Simulation summary

DFT-PBEsol predicts that RuGe (Pm-3m) (under uniaxial strain of +1.2% in the [001] direction) has a mass density of 10.63 g/cm^3, an average distance from each atom to its closest neighbor of 2.603 Å, a distance from germanium to the closest atom in its first coordination shell of 2.603 Å, a maximum first-shell Ge–neighbour separation r_max of 2.603 Å and an avg. transverse strain εT of -0.288 %.

DFT-PBEsol gives Al2GaAs3 (P3m1) a mass density of 4.220 g/cm^3, an average distance from each atom to its closest neighbor of 2.456 Å, a unit-cell parameter a of 4.014 Å, a lattice constant c of 9.828 Å and a ⟨dNN⟩ (As site, 4-fold coordination) of 2.458 Å.

PBE+D3(BJ) gives Ge3S5Se (P3m1) a mass density of 4.247 g/cm^3, an average distance from each atom to its closest neighbor of 2.436 Å, a unit-cell parameter a of 3.442 Å, a lattice constant c of 17.42 Å and a ⟨dNN⟩ (Ge site, 6-fold coordination) of 2.442 Å.

DFT-PBE gives Sn2ZrBa3O9 (Cmmm) a mass density of 6.593 g/cm^3, an average distance from each atom to its closest neighbor of 2.266 Å, a unit-cell parameter a of 5.934 Å, a lattice constant b of 17.80 Å, a lattice constant c of 4.219 Å and a ⟨dNN⟩ (Sn site, 6-fold coordination) of 2.099 Å.

DFT-PBE gives PtPd2GaAl2 (Cmmm) a mass density of 9.951 g/cm^3, an average distance from each atom to its closest neighbor of 2.650 Å, a unit-cell parameter a of 4.371 Å, a lattice constant b of 13.08 Å, a lattice constant c of 3.104 Å and a ⟨dNN⟩ (Pd site, 14-fold coordination) of 2.851 Å.

DFT-PBE gives MgMnOTe (Pm) a mass density of 5.397 g/cm^3, an average distance from each atom to its closest neighbor of 2.301 Å, a unit-cell parameter a of 6.308 Å, a lattice constant b of 3.257 Å, a lattice constant c of 7.200 Å and a conventional unit-cell parameter β of 112.0 °.

DFT-PBEsol gives GaPbCu6 (Pmm2) a mass density of 10.10 g/cm^3, an average distance from each atom to its closest neighbor of 2.545 Å, a unit-cell parameter a of 4.189 Å, a lattice constant b of 5.624 Å, a lattice constant c of 4.592 Å and a ⟨dNN⟩ (Pb site, 12-fold coordination) of 2.771 Å.

r2SCAN+rVV10 predicts that Ga2AlN3 (Fmm2) has a mass density of 4.652 g/cm^3, an average distance from each atom to its closest neighbor of 1.818 Å, a unit-cell parameter a of 5.676 Å, a lattice constant b of 9.846 Å, a lattice constant c of 5.325 Å and a ⟨dNN⟩ (Ga site, 3-fold coordination) of 1.855 Å.

DFT-PBE predicts that HfTiCoSi2 (I-4m2) has a mass density of 7.438 g/cm^3, an average distance from each atom to its closest neighbor of 2.470 Å, a unit-cell parameter a of 3.790 Å, a lattice constant c of 10.61 Å and a ⟨dNN⟩ (Hf site, 16-fold coordination) of 3.088 Å.

DFT-PBEsol gives Zr2La2O7 pyrochlore (under uniaxial strain of -0.8% in the [001] direction) a mass density of 6.160 g/cm^3, an average distance from each atom to its closest neighbor of 2.157 Å, a distance from oxygen to the closest atom in its first coordination shell of 2.094 Å, a maximum first-shell O–neighbour separation r_max of 2.322 Å and an avg. transverse strain εT of 0.231 %. When unstrained Zr2La2O7 (pyrochlore, Fd-3m) is measured, the density is 6.07 g/cm³ (single crystal, X-ray density, X-ray diffraction).

DFT-PBEsol gives Ba2YBiO6 (P4/mmm) (P4/mmm order with 33% unlike pairs) a mass density of 6.969 g/cm^3 and an average distance from each atom to its closest neighbor of 2.279 Å.

DFT-PBEsol gives SnPbSr2O6 (P4/mmm) a mass density of 6.941 g/cm^3, an average distance from each atom to its closest neighbor of 2.218 Å, a unit-cell parameter a of 4.147 Å, a lattice constant c of 8.307 Å and a ⟨dNN⟩ (Pb site, 6-fold coordination) of 2.096 Å.

DFT-PBE predicts that HgCu5 (P3m1) has a mass density of 10.18 g/cm^3, an average distance from each atom to its closest neighbor of 2.573 Å, a unit-cell parameter a of 2.769 Å, a lattice constant c of 25.45 Å and a ⟨dNN⟩ (Cu site, 12-fold coordination) of 2.690 Å.

DFT-PBEsol gives YGaN2 (P3m1) a mass density of 5.300 g/cm^3, an average distance from each atom to its closest neighbor of 2.020 Å, a unit-cell parameter a of 3.520 Å, a lattice constant c of 5.450 Å and a ⟨dNN⟩ (Y site, 4-fold coordination) of 2.195 Å.

DFT-r2SCAN predicts that Zn3Sb2 (Pn-3m) has a mass density of 5.896 g/cm^3, an average distance from each atom to its closest neighbor of 2.719 Å, a unit-cell parameter a of 6.280 Å and a ⟨dNN⟩ (Sb site, 6-fold coordination) of 2.719 Å. Experimentally, Zn3Sb2 (orthorhombic) has a density of 6.33 g/cm³.

DFT-r2SCAN gives CdInGaTe4 (P222) a mass density of 5.539 g/cm^3, an average distance from each atom to its closest neighbor of 2.705 Å, a unit-cell parameter a of 6.024 Å, a lattice constant b of 6.268 Å, a lattice constant c of 6.410 Å and a ⟨dNN⟩ (Te site, 3-fold coordination) of 2.771 Å.

DFT-PBE gives Ti2MnRu (P4/mmm) a mass density of 7.487 g/cm^3, an average distance from each atom to its closest neighbor of 2.614 Å, a unit-cell parameter a of 3.031 Å, a lattice constant c of 6.078 Å and a ⟨dNN⟩ (Ru site, 8-fold coordination) of 2.655 Å.

DFT-PBE predicts that Ti2LaKO6 (Pmm2) has a mass density of 4.975 g/cm^3, an average distance from each atom to its closest neighbor of 2.066 Å, a unit-cell parameter a of 3.926 Å, a lattice constant b of 7.856 Å, a lattice constant c of 4.001 Å and a ⟨dNN⟩ (Ti site, 6-fold coordination) of 1.987 Å.

DFT (LDA) gives Sn2Au2PdSb (P-4m2) a mass density of 10.70 g/cm^3, an average distance from each atom to its closest neighbor of 2.781 Å, a unit-cell parameter a of 4.598 Å, a lattice constant c of 6.311 Å and a ⟨dNN⟩ (Sn site, 4-fold coordination) of 2.788 Å.

DFT-PBE predicts that ZnPdO2 (Pmna) has a mass density of 6.728 g/cm^3, an average distance from each atom to its closest neighbor of 2.034 Å, a unit-cell parameter a of 5.374 Å, a lattice constant b of 4.292 Å, a lattice constant c of 4.362 Å and a ⟨dNN⟩ (Zn site, 4-fold coordination) of 2.041 Å.

DFT-PBE predicts that FeBC (P63mc) has a mass density of 5.406 g/cm^3, an average distance from each atom to its closest neighbor of 1.750 Å and a unit-cell parameter a of 2.724 Å.

DFT-PBEsol predicts that CoMgO2 (P3m1) (remark: not the ground state) has a mass density of 4.149 g/cm^3, an average distance from each atom to its closest neighbor of 1.952 Å, a unit-cell parameter a of 3.234 Å, a lattice constant c of 5.092 Å and a ⟨dNN⟩ (Co site, 4-fold coordination) of 1.959 Å.

DFT-PBEsol predicts that Sc2MgGeO6 (P4/mmm) has a mass density of 4.618 g/cm^3, an average distance from each atom to its closest neighbor of 1.951 Å, a unit-cell parameter a of 3.695 Å, a lattice constant c of 7.450 Å and a ⟨dNN⟩ (Sc site, 12-fold coordination) of 2.632 Å.

rev-vdW-DF2 predicts that SnZnN2 (P-6m2) has a mass density of 6.532 g/cm^3, an average distance from each atom to its closest neighbor of 2.034 Å, a unit-cell parameter a of 3.522 Å, a lattice constant c of 5.019 Å and a ⟨dNN⟩ (Sn site, 3-fold coordination) of 2.034 Å.